First-principles data

Crystal; Case; Functional; Remark; Isotropic ¹¹⁹Sn hyperfine coupling constant A_iso [MHz]; Anisotropic ¹¹⁹Sn hyperfine coupling constant b (A∥ = a + 2b) [MHz]
rutile SnO₂; substitutional Sc impurity at the Sn site (Sc_Sn), charge 0, spin 1/2, about Cs symmetry, nucleus: Sn with 6 O at 2.05 to 2.07 Å, 4.84 Å from the atom with the most spin, mean of 2 alike; r2SCAN on HSE06 geometries; the isotropic part lacks core polarization; 33.2; -0.46